PET-MAD-S 1.6 (machine-learned potential) run on hexagonal CdSnSSe (space group No. 187), on the lattice of CdPbSSe (remark: without LO-TO splitting) finished: top optical phonon = 218 cm⁻¹
r2SCAN+D4 run on wurtzite cadmium oxide, +4.5% biaxial strain in the (10-10) plane finished: energy relative to the unstrained cell = 11.73 meV/atom, mean in-plane stress, positive in tension = 2.870 GPa